Calculated properties

Hf2TiCu4Si4 (space group C2/m, no. 12) | DFT-HSE06 | mean density of states in a window of roughly ±0.4 eV centred on E_F: 0.324 states/eV per atom
Hf5Ga2Sb (space group Fmmm, no. 69) | OFR2 | mean density of states in a window of roughly ±0.4 eV centred on E_F: 0.982 states/eV per atom